Computed values

CaBi30TcSe40S8 in P1
functional: r²SCAN+rVV10
cell volume per atom: 29 Å³/atom